First-principles data

Q: What does derived from the RPA on a second structure type (on r²SCAN's orbitals) give for NiRhAs (P4/nmm, no. 129)?
A: The absolute RPA energy difference from the half-Heusler form is 122 meV per atom.